First-principles data

K₂PtSe₂ (potassium platinum selenide) (space group Immm), temperature: 300 by Boltzmann equation in r2SCAN → mean lattice thermal conductivity at 300 K by the Boltzmann equation in r2SCAN 2.79 W/(m K)
In6MoO12 (space group R-3), temperature: 300 by Boltzmann equation in r2SCAN → mean lattice thermal conductivity at 300 K by the Boltzmann equation in r2SCAN 2.15 W/(m K)